## tetragonal SrCaI2F2 (#99)
HSE06 results
calculated Eg: 5.19 eV

## tetragonal Sr2AlSbO6 (#139)
r²SCAN results
crystallographic density Dx: 5.92 g/cc
energy relative to competing phases: 16 meV/atom
cohesive energy Ec: 5.45 eV/atom

## triclinic AgGaSiSe4 (#1)
TASK results
calculated direct–fundamental bandgap difference (TASK): 0.05 eV

## ZnPO3I (P21)
r²SCAN+rVV10 results
highest zone-centre vibrational wavenumber excluding the longitudinal-optical (LO) shift: 1230 cm-1
position of the strongest Raman peak between 120 and 400 cm⁻¹: 165 cm-1
Raman scattering efficiency of the strongest peak in the 120–400 cm⁻¹ range: 63.5 10⁻⁹ per cm and steradian
total Raman dS/dΩ (non-LO modes, 120–400 cm⁻¹): 151.8 10⁻⁹ per cm and steradian
area of the most intense Raman band in the 120–400 cm⁻¹ range as a percentage of the full-spectrum area: 20 %

## orthorhombic BaSr4CaO6 (#47)
a calculation of effective masses (r²SCAN on HSE06's structure, without spin-orbit coupling) results
r2SCAN-calculated average mh*: 0.91 m₀
conduction-band density of states effective mass: 0.94 m₀
electron effective mass in the lightest direction: 0.49 m₀
effective electron mass mn* in the direction of largest mass: 0.62 m₀
vertical energy gap from the conduction band edge to the next band up: 1.06 eV
valence-band DOS effective mass: 5.66 m₀

## trigonal LaThN2Cl (#156)
r²SCAN results
V/N: 20.9 Å³/atom

## rhombohedral rubidium lead trifluoride (#160)
HSE06 results
calculated Eg: 4.72 eV

## orthorhombic RhTe3 (#62)
r²SCAN+D4 results
formation enthalpy: -0.30 eV/atom

## orthorhombic TaIrGe (#62)
r²SCAN results
net magnetization: 0.00 μB per atom

## TlPbSnTe3 (P3m1)
PBEsol results
electron-phonon-coupling-weighted log-average phonon energy: 6.3 meV
λL (clean limit): 74 nm
superconducting coherence length in the clean limit: 91 nm
spread of SC gap Δ(k) over the FS: 36 %
electron–phonon coupling constant times mean square phonon energy: 62 meV²

## orthorhombic Li2AgCuTe4 (#62), spin-paired calculation
r²SCAN+rVV10 results
crystallographic density Dx: 5.84 g/cc
cohesive energy Ec: 2.98 eV/atom

## trigonal MoPoO4(SeO3) (#156)
HSE06 results
calculated Eg (direct): 4.04 eV